Computed values

Q: What does DFT (r2SCAN) give for Ge solute at the Σ17 (530)[001] symmetrical tilt GB in bcc Mo (area per solute atom of 0.87 nm²) (remark: this method missed its lab check)?
A: The segregation energy from a substitutional site in bulk Mo (negative if bound) (most stable site) is -0.67 eV.